Relaxed structures from a DFT study of Si substituting for Al at the coincidence interface of NiAl(110) with N-terminated wurtzite AlN(000-1)

They can include metastable forms and reference structures, such as a clean host or a free molecule. Learned potentials proposed many of the starting structures, and made any amorphous part.

A periodic cell (Al97N44Ni54Si), relaxed in r2SCAN with the first 38 atoms held:
196
Lattice="0 8.0993 0 -11.4542 0 0 0.2327 -0.3445 24.4566" pbc="T T T"
N -10.831 3.317 20.547
N -6.683 7.758 20.545
N -9.78 0.406 20.621
N -1.451 1.138 20.65
N -4.585 1.871 20.622
N -7.696 2.583 20.568
N -2.509 4.079 20.589
N -5.62 4.825 20.615
N -8.712 5.543 20.612
N -0.382 6.274 20.596
N -3.549 7.023 20.559
Al -2.155 5.847 21.09
Al -3.206 0.655 21.216
Al -6.334 1.389 21.159
Al -9.443 2.183 21.192
Al -1.115 2.923 21.241
Al -10.458 5.036 21.162
Al -5.301 6.611 21.161
Al -0.059 -0.08 21.291
Al -4.247 3.633 21.283
Al -7.349 4.309 21.256
Al -8.4 7.311 21.261
Ni -6.362 7.704 23.45
Ni -9.267 3.592 23.529
Ni -3.523 7.71 23.565
Al -10.706 1.596 23.739
Al -7.821 1.606 23.709
Al -4.938 1.633 23.685
Al -2.098 1.623 23.724
Ni -6.432 3.643 23.675
Ni -0.684 3.629 23.657
Ni -3.584 3.658 23.727
Al -7.819 5.661 23.746
Ni -9.199 7.661 23.707
Ni -0.631 7.693 23.741
Al -10.674 5.668 23.791
Al -4.978 5.652 23.759
Al -2.094 5.662 23.805
Al -10.911 3.972 1.227
Al -8.073 3.972 1.229
Al -8.02 8.028 1.227
Al -5.207 8.041 1.186
Al -2.36 8.036 1.237
Ni -9.476 1.928 1.269
Ni -0.912 1.947 1.298
Ni -6.619 1.977 1.27
Ni -3.78 1.978 1.3
Al -5.208 3.986 1.271
Al -2.334 3.986 1.26
Ni -9.458 6.003 1.331
Ni -6.631 5.991 1.338
Ni -3.793 6.014 1.304
Ni -0.89 6.009 1.306
Al -10.906 8.025 1.27
Al -10.935 1.953 3.281
Al -8.056 1.951 3.278
Al -5.184 1.955 3.284
Al -2.341 1.955 3.298
Ni -9.497 3.976 3.263
Ni -6.624 3.984 3.313
Ni -3.757 3.98 3.327
Ni -0.91 3.972 3.284
Al -10.931 5.998 3.322
Al -8.058 6.003 3.334
Al -5.187 6.005 3.329
Al -2.334 6.002 3.319
Ni -9.486 8.025 3.296
Ni -6.608 8.031 3.257
Ni -3.771 8.031 3.265
Ni -0.921 8.026 3.281
Ni -6.591 1.947 5.249
Al -10.946 -0.074 5.305
Al -2.349 -0.074 5.335
Ni -9.523 1.939 5.254
Ni -0.934 1.949 5.306
Ni -3.75 1.961 5.321
Al -10.945 3.979 5.322
Al -8.08 3.976 5.299
Al -5.185 3.975 5.345
Al -8.043 8.013 5.297
Al -5.177 8.017 5.32
Al -2.317 3.979 5.375
Ni -9.525 6.007 5.358
Ni -6.608 5.973 5.35
Ni -3.742 5.986 5.358
Ni -0.915 6.015 5.365
Al -8.047 1.944 7.183
Ni -9.524 -0.087 7.293
Ni -6.596 -0.102 7.325
Ni -0.897 -0.065 7.343
Al -10.961 1.978 7.302
Al -5.205 1.958 7.329
Ni -9.486 3.966 7.31
Ni -6.67 3.99 7.333
Al -8.067 6.009 7.347
Ni -3.753 -0.06 7.395
Al -2.345 1.95 7.408
Ni -3.774 3.973 7.411
Ni -0.902 3.97 7.448
Al -10.921 5.952 7.422
Al -5.184 6.007 7.387
Al -2.325 5.996 7.429
Ni -9.442 1.935 9.095
Ni -6.765 2.068 9.219
Al -8.064 0.053 9.26
Al -5.31 4.022 9.344
Al -10.84 -0.063 9.368
Al -2.248 -0.081 9.384
Al -5.276 -0.023 9.387
Ni -0.811 1.899 9.411
Ni -10.808 3.919 9.428
Al -2.358 3.936 9.427
Al -8.242 3.997 9.443
Ni -9.443 6.105 9.433
Ni -6.686 6.117 9.433
Ni -3.915 1.959 9.472
Ni -3.771 6.01 9.527
Ni -0.812 5.951 9.493
Ni -3.727 -0.121 11.192
Al -10.334 2.183 11.206
Ni -0.682 -0.049 11.288
Al -5.752 1.99 11.292
Ni -0.935 3.58 11.286
Ni -4.018 3.936 11.315
Ni -6.74 4.401 11.277
Al -10.739 5.383 11.299
Si -5.188 6.102 11.341
Al -8.081 6.486 11.318
Al -2.225 5.901 11.417
Al -2.503 1.87 11.465
N -9.538 2.162 12.976
N -8.352 7.255 13.033
N -3.166 0.769 13.098
N -6.257 1.463 13.057
N -5.268 6.567 13.131
N -0.094 -0.041 13.184
N -1.17 2.92 13.203
N -7.365 4.384 13.185
N -10.493 5.174 13.175
N -4.215 3.655 13.285
N -2.16 5.883 13.295
Al -9.785 0.38 13.6
Al -7.742 2.621 13.572
Al -6.638 7.804 13.642
Al -10.861 3.386 13.701
Al -3.518 7.095 13.733
Al -1.395 1.143 13.789
Al -4.549 1.915 13.787
Al -2.5 4.118 13.793
Al -5.624 4.789 13.757
Al -8.73 5.535 13.773
Al -0.415 6.345 13.794
N -9.763 0.386 15.541
N -7.71 2.59 15.534
N -10.814 3.344 15.607
N -8.737 5.55 15.641
N -3.544 7.057 15.635
N -6.656 7.769 15.557
N -1.447 1.136 15.663
N -4.57 1.868 15.659
N -2.485 4.09 15.692
N -5.617 4.822 15.651
N -0.398 6.292 15.681
Al -0.045 -0.044 16.215
Al -6.334 1.423 16.177
Al -9.435 2.138 16.162
Al -1.108 2.9 16.226
Al -4.238 3.639 16.228
Al -7.363 4.342 16.186
Al -10.478 5.097 16.226
Al -2.156 5.854 16.227
Al -5.291 6.583 16.2
Al -8.4 7.317 16.182
Al -3.192 0.698 16.25
N -0.065 -0.019 18.118
N -3.197 0.721 18.138
N -6.328 1.443 18.081
N -9.444 2.164 18.07
N -1.118 2.912 18.116
N -4.253 3.654 18.123
N -7.366 4.374 18.094
N -10.476 5.117 18.119
N -2.159 5.872 18.13
N -5.297 6.601 18.096
N -8.415 7.333 18.083
Al -9.779 0.421 18.712
Al -1.445 1.163 18.734
Al -4.587 1.902 18.707
Al -7.707 2.622 18.67
Al -10.823 3.35 18.666
Al -2.504 4.098 18.691
Al -5.628 4.838 18.702
Al -8.726 5.573 18.698
Al -0.395 6.317 18.689
Al -3.55 7.057 18.672
Al -6.677 7.786 18.659

A periodic cell (Al97N44Ni54Si), relaxed in r2SCAN with the first 38 atoms held:
196
Lattice="0 8.0993 0 -11.4542 0 0 0.2327 -0.3445 24.4566" pbc="T T T"
N -10.831 3.317 20.547
N -6.683 7.758 20.545
N -9.78 0.406 20.621
N -1.451 1.138 20.65
N -4.585 1.871 20.622
N -7.696 2.583 20.568
N -2.509 4.079 20.589
N -5.62 4.825 20.615
N -8.712 5.543 20.612
N -0.382 6.274 20.596
N -3.549 7.023 20.559
Al -2.155 5.847 21.09
Al -3.206 0.655 21.216
Al -6.334 1.389 21.159
Al -9.443 2.183 21.192
Al -1.115 2.923 21.241
Al -10.458 5.036 21.162
Al -5.301 6.611 21.161
Al -0.059 -0.08 21.291
Al -4.247 3.633 21.283
Al -7.349 4.309 21.256
Al -8.4 7.311 21.261
Ni -6.362 7.704 23.45
Ni -9.267 3.592 23.529
Ni -3.523 7.71 23.565
Al -10.706 1.596 23.739
Al -7.821 1.606 23.709
Al -4.938 1.633 23.685
Al -2.098 1.623 23.724
Ni -6.432 3.643 23.675
Ni -0.684 3.629 23.657
Ni -3.584 3.658 23.727
Al -7.819 5.661 23.746
Ni -9.199 7.661 23.707
Ni -0.631 7.693 23.741
Al -10.674 5.668 23.791
Al -4.978 5.652 23.759
Al -2.094 5.662 23.805
Al -10.908 3.974 1.227
Al -8.071 3.974 1.229
Al -8.018 8.031 1.226
Al -5.206 8.043 1.186
Al -2.358 8.038 1.236
Ni -9.472 1.93 1.269
Ni -0.91 1.949 1.298
Ni -6.617 1.978 1.27
Ni -3.779 1.98 1.3
Al -5.208 3.988 1.27
Al -2.332 3.987 1.26
Ni -9.456 6.006 1.33
Ni -6.63 5.993 1.338
Ni -3.792 6.015 1.303
Ni -0.888 6.011 1.305
Al -10.903 8.027 1.27
Al -10.929 1.959 3.281
Al -8.051 1.957 3.281
Al -5.182 1.96 3.286
Al -2.339 1.96 3.297
Ni -9.491 3.983 3.262
Ni -6.622 3.989 3.313
Ni -3.756 3.985 3.326
Ni -0.906 3.975 3.285
Al -10.926 6.003 3.319
Al -8.055 6.009 3.336
Al -5.186 6.011 3.328
Al -2.33 6.007 3.317
Ni -9.479 8.032 3.297
Ni -6.607 8.035 3.257
Ni -3.769 8.035 3.264
Ni -0.916 8.032 3.279
Al -10.935 -0.062 5.299
Al -5.173 -0.07 5.319
Al -2.343 -0.063 5.326
Ni -9.514 1.95 5.259
Ni -6.587 1.956 5.255
Ni -3.747 1.973 5.323
Ni -0.926 1.961 5.303
Al -10.941 3.989 5.318
Al -8.071 3.988 5.304
Al -5.183 3.985 5.346
Al -8.04 8.023 5.303
Al -2.314 3.991 5.37
Ni -9.524 6.017 5.359
Ni -6.602 5.986 5.35
Ni -3.74 5.999 5.353
Ni -0.906 6.026 5.364
Al -8.039 1.957 7.189
Ni -9.531 -0.078 7.304
Ni -6.582 -0.088 7.331
Ni -0.88 -0.04 7.315
Al -10.957 1.992 7.31
Al -5.193 1.971 7.342
Ni -9.49 3.976 7.298
Al -8.071 6.022 7.337
Ni -3.744 -0.042 7.381
Al -2.334 1.966 7.399
Ni -6.654 4.011 7.35
Ni -3.777 3.991 7.402
Ni -0.893 3.984 7.434
Al -10.93 5.964 7.442
Al -5.171 6.021 7.394
Al -2.313 6.01 7.415
Ni -9.439 1.933 9.098
Ni -6.75 2.07 9.22
Al -2.221 -0.053 9.326
Al -8.047 0.059 9.259
Al -10.849 -0.064 9.395
Al -5.233 -0.034 9.398
Ni -10.795 3.945 9.42
Al -2.36 3.917 9.388
Al -8.243 4 9.411
Al -5.292 4.041 9.383
Ni -9.442 6.124 9.43
Ni -6.7 6.105 9.395
Ni -3.89 1.948 9.493
Ni -0.78 1.911 9.461
Ni -3.694 6.015 9.524
Ni -0.871 5.921 9.557
Al -10.327 2.258 11.19
Ni -3.549 7.936 11.204
Al -5.74 1.998 11.294
Ni -0.986 3.715 11.261
Ni -3.914 3.904 11.309
Ni -6.819 4.36 11.272
Al -10.724 5.422 11.3
Al -8.077 6.495 11.313
Ni -0.764 7.88 11.291
Si -2.252 5.882 11.427
Al -5.2 6.133 11.363
Al -2.427 1.884 11.48
N -9.555 2.165 12.964
N -8.358 7.257 13.037
N -3.157 0.76 13.102
N -6.256 1.46 13.055
N -0.104 -0.052 13.179
N -1.183 2.899 13.168
N -7.371 4.379 13.181
N -10.501 5.167 13.175
N -5.275 6.573 13.21
N -4.225 3.657 13.278
N -2.169 5.87 13.25
Al -9.796 0.378 13.589
Al -7.744 2.614 13.567
Al -10.875 3.381 13.697
Al -3.54 7.093 13.74
Al -6.638 7.799 13.658
Al -1.397 1.126 13.797
Al -4.549 1.911 13.781
Al -2.51 4.099 13.783
Al -5.63 4.797 13.771
Al -8.734 5.534 13.77
Al -0.415 6.34 13.79
N -9.771 0.385 15.535
N -7.717 2.587 15.53
N -10.823 3.341 15.6
N -8.742 5.547 15.64
N -3.533 7.048 15.641
N -6.667 7.773 15.574
N -1.448 1.136 15.666
N -4.57 1.862 15.655
N -2.485 4.09 15.68
N -5.623 4.811 15.663
N -0.41 6.286 15.673
Al -0.05 -0.048 16.214
Al -6.338 1.424 16.179
Al -9.441 2.134 16.158
Al -1.112 2.898 16.228
Al -4.241 3.634 16.228
Al -7.37 4.338 16.189
Al -10.482 5.094 16.222
Al -2.159 5.848 16.24
Al -5.294 6.58 16.191
Al -8.407 7.317 16.183
Al -3.193 0.693 16.252
N -0.068 -0.023 18.116
N -3.198 0.719 18.139
N -6.33 1.445 18.083
N -9.448 2.162 18.067
N -1.12 2.911 18.116
N -4.252 3.651 18.122
N -7.371 4.373 18.096
N -10.479 5.115 18.115
N -2.159 5.867 18.135
N -5.298 6.6 18.093
N -8.42 7.332 18.084
Al -9.782 0.42 18.713
Al -1.447 1.16 18.735
Al -4.589 1.901 18.708
Al -7.71 2.621 18.671
Al -10.825 3.349 18.666
Al -2.506 4.094 18.695
Al -5.63 4.837 18.7
Al -8.729 5.572 18.698
Al -0.396 6.315 18.692
Al -3.554 7.055 18.672
Al -6.679 7.785 18.656

A slab (Al97N44Ni54Si, net moment 6.8 μB), relaxed in r2SCAN with the first 38 atoms held:
196
Lattice="0 8.0993 0 -11.4542 0 0 0 0 35.66" pbc="T T F"
N -9.78 0.406 13.835
N -4.585 1.871 13.835
N -7.696 2.583 13.781
N -10.831 3.317 13.76
N -2.509 4.079 13.802
N -5.62 4.825 13.829
N -8.712 5.543 13.826
N -0.382 6.274 13.809
N -3.549 7.023 13.772
N -6.683 7.758 13.758
N -1.451 1.138 13.863
Al -2.155 5.847 14.304
Al -3.206 0.655 14.429
Al -6.334 1.389 14.372
Al -9.443 2.183 14.405
Al -10.458 5.036 14.375
Al -5.301 6.611 14.374
Al -1.115 2.923 14.454
Al -4.247 3.633 14.496
Al -7.349 4.309 14.469
Al -8.4 7.311 14.474
Al -0.059 8.02 14.504
Ni -9.267 3.592 16.743
Ni -6.362 7.704 16.664
Ni -3.523 7.71 16.779
Al -7.821 1.606 16.923
Al -4.938 1.633 16.898
Al -2.098 1.623 16.938
Ni -6.432 3.643 16.889
Ni -0.684 3.629 16.87
Ni -3.584 3.658 16.941
Ni -9.199 7.661 16.92
Al -10.706 1.596 16.952
Al -10.674 5.668 17.004
Al -7.819 5.661 16.959
Al -4.978 5.652 16.973
Al -2.094 5.662 17.019
Ni -0.631 7.693 16.954
N -6.326 1.444 6.546
N -4.243 3.665 6.542
N -10.492 5.133 6.516
N -0.078 8.073 6.501
N -3.202 0.722 6.625
N -9.449 2.193 6.63
N -1.124 2.918 6.631
N -7.367 4.394 6.619
N -2.157 5.873 6.64
N -5.283 6.605 6.55
N -8.406 7.347 6.626
Al -9.85 0.406 6.949
Al -1.403 1.105 6.947
Al -4.622 1.936 6.922
Al -5.57 4.859 6.919
Al -0.351 6.331 6.905
Al -6.605 7.796 6.927
Al -7.655 2.588 6.962
Al -10.818 3.434 6.965
Al -2.547 4.088 6.974
Al -8.801 5.559 6.953
Al -3.59 7.039 6.976
N -9.772 0.4 8.893
N -1.465 1.147 8.892
N -4.561 1.859 8.895
N -7.714 2.622 8.902
N -10.829 3.327 8.91
N -2.482 4.088 8.912
N -5.63 4.804 8.892
N -8.729 5.556 8.896
N -0.418 6.29 8.902
N -3.518 7.028 8.92
N -6.676 7.758 8.903
Al -3.198 0.696 9.441
Al -6.318 1.421 9.381
Al -9.448 2.153 9.433
Al -1.122 2.892 9.439
Al -4.247 3.627 9.396
Al -7.361 4.376 9.435
Al -10.489 5.109 9.389
Al -2.142 5.845 9.442
Al -5.292 6.57 9.38
Al -8.406 7.315 9.431
Al -0.08 8.052 9.394
N -6.322 1.447 11.326
N -9.449 2.172 11.346
N -4.251 3.654 11.337
N -10.48 5.123 11.338
N -5.29 6.594 11.326
N -8.425 7.333 11.348
N -0.082 8.081 11.344
N -3.198 0.718 11.366
N -1.13 2.912 11.353
N -7.366 4.388 11.355
N -2.156 5.861 11.37
Al -6.671 7.783 11.837
Al -9.792 0.42 11.903
Al -1.453 1.159 11.92
Al -4.584 1.901 11.886
Al -7.701 2.623 11.862
Al -10.832 3.36 11.855
Al -2.511 4.093 11.883
Al -5.62 4.839 11.889
Al -8.735 5.574 11.894
Al -0.396 6.315 11.871
Al -3.549 7.051 11.851
Ni -9.24 1.586 18.945
Ni -6.389 1.629 18.948
Al -10.669 3.629 18.892
Al -7.841 3.628 18.89
Al -4.981 3.641 18.931
Al -2.097 3.642 18.925
Al -10.669 7.684 18.941
Al -7.79 7.687 18.893
Al -4.976 7.698 18.855
Al -2.121 7.695 18.912
Ni -3.549 1.633 18.976
Ni -0.671 1.609 18.972
Ni -6.404 5.649 19.004
Ni -9.223 5.662 18.997
Ni -3.56 5.671 18.975
Ni -0.651 5.666 18.977
Ni -9.248 3.634 20.93
Ni -0.656 3.638 20.932
Ni -6.389 7.688 20.93
Ni -3.546 7.691 20.934
Al -10.679 1.612 20.96
Al -7.823 1.609 20.96
Al -4.971 1.613 20.964
Al -2.099 1.614 20.968
Ni -6.407 3.638 20.97
Ni -3.535 3.642 20.967
Al -10.68 5.66 20.987
Al -7.827 5.663 21.002
Al -4.965 5.666 20.988
Al -2.096 5.666 20.981
Ni -9.24 7.687 20.977
Ni -0.667 7.689 20.963
Ni -9.254 1.596 22.979
Ni -6.397 1.62 22.969
Ni -3.539 1.616 22.967
Ni -0.653 1.6 22.976
Al -10.678 3.636 22.979
Al -7.844 3.634 22.989
Al -4.973 3.637 22.988
Al -2.072 3.64 22.98
Ni -6.397 5.646 23.007
Ni -9.266 5.672 23.033
Ni -3.531 5.651 23
Ni -0.648 5.67 23.015
Al -10.683 7.684 22.996
Al -7.81 7.686 23.002
Al -4.971 7.686 22.987
Al -2.108 7.682 22.988
Al -2.109 1.61 24.946
Al -10.679 1.64 25.009
Al -7.811 1.606 24.999
Al -4.985 1.625 25.003
Ni -9.24 3.633 25.023
Ni -6.438 3.648 25.026
Ni -3.527 3.646 24.97
Ni -0.627 3.636 25.025
Al -7.819 5.673 25.025
Al -4.978 5.674 25.017
Al -2.095 5.68 25.004
Ni -9.262 7.684 25.038
Ni -3.57 7.695 25.031
Ni -0.631 7.685 25.023
Al -10.675 5.626 25.085
Ni -6.394 7.7 25.055
Ni -9.275 1.582 26.932
Ni -0.712 1.634 26.914
Al -4.931 3.669 26.946
Ni -3.511 1.624 26.962
Al -2.093 3.674 26.956
Ni -9.175 5.705 27.034
Ni -3.551 5.726 27.013
Ni -0.683 5.7 27.037
Al -2.101 7.709 26.994
Ni -6.4 1.661 27.058
Al -7.933 3.552 27.14
Ni -10.614 3.662 27.11
Ni -6.44 5.658 27.06
Al -10.64 7.694 27.122
Al -7.834 7.736 27.109
Al -5.046 7.718 27.127
Al -10.783 1.837 28.824
Si -4.855 1.696 28.909
Ni -6.16 3.643 28.889
Ni -3.505 3.652 28.898
Ni -0.846 3.706 28.886
Ni -0.751 7.744 28.902
Ni -3.525 7.79 28.925
Al -10.663 5.516 28.973
Al -2.112 1.655 29.148
Al -7.884 5.377 29.073
Al -4.919 5.686 29.087
Al -2.128 5.74 29.162

A slab (Al97N44Ni54Si, net moment 6.8 μB), relaxed in r2SCAN with the first 38 atoms held:
196
Lattice="0 8.0993 0 -11.4542 0 0 0 0 35.66" pbc="T T F"
N -9.78 0.406 13.835
N -4.585 1.871 13.835
N -7.696 2.583 13.781
N -10.831 3.317 13.76
N -2.509 4.079 13.802
N -5.62 4.825 13.829
N -8.712 5.543 13.826
N -0.382 6.274 13.809
N -3.549 7.023 13.772
N -6.683 7.758 13.758
N -1.451 1.138 13.863
Al -2.155 5.847 14.304
Al -3.206 0.655 14.429
Al -6.334 1.389 14.372
Al -9.443 2.183 14.405
Al -10.458 5.036 14.375
Al -5.301 6.611 14.374
Al -1.115 2.923 14.454
Al -4.247 3.633 14.496
Al -7.349 4.309 14.469
Al -8.4 7.311 14.474
Al -0.059 8.02 14.504
Ni -9.267 3.592 16.743
Ni -6.362 7.704 16.664
Ni -3.523 7.71 16.779
Al -7.821 1.606 16.923
Al -4.938 1.633 16.898
Al -2.098 1.623 16.938
Ni -6.432 3.643 16.889
Ni -0.684 3.629 16.87
Ni -3.584 3.658 16.941
Ni -9.199 7.661 16.92
Al -10.706 1.596 16.952
Al -10.674 5.668 17.004
Al -7.819 5.661 16.959
Al -4.978 5.652 16.973
Al -2.094 5.662 17.019
Ni -0.631 7.693 16.954
N -6.326 1.444 6.546
N -4.243 3.665 6.541
N -10.492 5.133 6.516
N -0.078 8.073 6.5
N -3.202 0.723 6.624
N -9.449 2.194 6.63
N -1.124 2.918 6.631
N -7.367 4.394 6.619
N -2.156 5.873 6.64
N -5.283 6.605 6.553
N -8.406 7.347 6.626
Al -9.849 0.406 6.948
Al -1.402 1.105 6.947
Al -4.622 1.936 6.921
Al -5.571 4.859 6.919
Al -0.351 6.331 6.905
Al -6.605 7.797 6.928
Al -7.655 2.588 6.962
Al -10.819 3.434 6.965
Al -2.546 4.087 6.974
Al -8.8 5.559 6.953
Al -3.589 7.039 6.977
N -9.772 0.4 8.892
N -1.465 1.147 8.892
N -4.56 1.859 8.895
N -7.714 2.622 8.901
N -10.828 3.327 8.91
N -2.482 4.087 8.912
N -5.63 4.804 8.892
N -8.729 5.556 8.896
N -0.418 6.29 8.902
N -3.518 7.028 8.921
N -6.675 7.759 8.903
Al -3.197 0.696 9.441
Al -6.317 1.422 9.38
Al -9.447 2.153 9.433
Al -1.122 2.892 9.439
Al -4.247 3.627 9.395
Al -7.361 4.376 9.434
Al -10.489 5.109 9.389
Al -2.142 5.844 9.442
Al -5.292 6.57 9.381
Al -8.406 7.315 9.431
Al -0.08 8.052 9.394
N -6.322 1.446 11.326
N -9.449 2.172 11.346
N -4.25 3.654 11.337
N -10.48 5.123 11.338
N -5.29 6.594 11.326
N -8.425 7.333 11.349
N -0.082 8.081 11.344
N -3.198 0.718 11.366
N -1.13 2.911 11.353
N -7.366 4.388 11.355
N -2.156 5.861 11.37
Al -6.671 7.783 11.837
Al -9.792 0.419 11.903
Al -1.453 1.159 11.92
Al -4.584 1.901 11.886
Al -7.701 2.623 11.862
Al -10.831 3.36 11.855
Al -2.51 4.093 11.883
Al -5.62 4.839 11.889
Al -8.735 5.574 11.894
Al -0.396 6.315 11.871
Al -3.549 7.051 11.851
Ni -9.239 1.585 18.948
Ni -6.389 1.629 18.949
Al -10.67 3.627 18.893
Al -7.841 3.627 18.89
Al -4.981 3.64 18.932
Al -2.097 3.64 18.926
Al -10.669 7.684 18.941
Al -7.789 7.686 18.892
Al -4.976 7.698 18.854
Al -2.121 7.694 18.911
Ni -3.549 1.632 18.977
Ni -0.671 1.608 18.975
Ni -6.404 5.648 19.002
Ni -9.222 5.66 18.994
Ni -3.56 5.67 18.975
Ni -0.651 5.665 18.975
Ni -9.247 3.634 20.93
Ni -0.657 3.637 20.937
Ni -6.389 7.688 20.927
Ni -3.547 7.691 20.932
Al -10.678 1.612 20.963
Al -7.823 1.608 20.964
Al -4.972 1.613 20.966
Al -2.099 1.614 20.972
Ni -6.406 3.637 20.971
Ni -3.536 3.64 20.97
Al -10.68 5.659 20.982
Al -7.824 5.662 20.998
Al -4.966 5.666 20.986
Al -2.098 5.665 20.978
Ni -9.238 7.684 20.976
Ni -0.667 7.688 20.96
Ni -9.254 1.598 22.988
Ni -6.397 1.619 22.978
Ni -3.545 1.618 22.971
Ni -0.646 1.603 22.982
Al -10.677 3.636 22.981
Al -7.842 3.632 22.991
Al -4.973 3.637 22.992
Al -2.075 3.64 22.983
Ni -6.395 5.645 23.006
Ni -9.26 5.671 23.021
Ni -3.533 5.652 22.997
Ni -0.651 5.673 23.005
Al -10.679 7.686 22.991
Al -7.808 7.687 23.002
Al -4.974 7.685 22.987
Al -2.11 7.684 22.982
Al -2.123 1.606 24.936
Al -10.666 1.645 25.036
Al -7.822 1.605 25.009
Al -4.987 1.618 25.008
Ni -9.236 3.641 25.023
Ni -6.433 3.643 25.031
Ni -3.53 3.647 24.989
Ni -0.635 3.633 25.021
Al -7.82 5.671 25.018
Al -4.977 5.667 25.021
Al -2.09 5.673 24.997
Ni -9.26 7.684 25.033
Ni -3.571 7.685 25.028
Ni -0.631 7.689 25.002
Al -10.677 5.624 25.059
Ni -6.395 7.691 25.062
Ni -0.755 1.619 26.899
Ni -9.265 1.569 27.015
Ni -3.52 1.603 26.961
Ni -6.411 1.655 27.03
Al -4.933 3.655 26.976
Al -2.087 3.665 26.974
Ni -9.203 5.691 27.017
Ni -6.445 5.66 27.042
Ni -3.532 5.701 27.006
Ni -0.65 5.679 27.02
Al -2.084 7.686 26.978
Ni -10.603 3.621 27.116
Al -7.922 3.559 27.136
Al -10.64 7.692 27.093
Al -7.827 7.724 27.113
Al -5.032 7.702 27.136
Si -10.864 1.756 28.716
Ni -0.78 3.626 28.887
Ni -6.191 3.723 28.89
Ni -3.476 3.674 28.915
Ni -3.45 7.711 28.91
Ni -0.705 7.774 28.887
Al -4.906 1.65 29.026
Al -10.664 5.529 28.971
Al -2.119 1.634 29.14
Al -7.897 5.412 29.056
Al -4.898 5.703 29.101
Al -2.062 5.705 29.155
